Pd1 Ta8 (space group I4/mmm, no. 139)
functional: EAM (force field)
C44: 82.11 GPa
Poisson's ratio (Voigt–Reuss–Hill average): 0.345
longitudinal sound velocity vl (polycrystalline): 4.091 km/s
transverse elastic wave velocity in the polycrystal: 1.989 km/s
ΘD (elastic): 254.1 K

Al4 N1 P3 (space group P-4m2, no. 115)
functional: GFN1-xTB (tight binding)
C44: 45.23 GPa
Poisson's ratio (Voigt–Reuss–Hill average): 0.291
Vickers hardness HV from an empirical formula: 5.396 GPa
longitudinal sound velocity vl (polycrystalline): 7.198 km/s
transverse elastic wave velocity in the polycrystal: 3.909 km/s
ΘD (elastic): 486.0 K